## CeRhHg2In3 in P-4m2, #115
LDA results
magnetic moment per atom: 0.09 μB/atom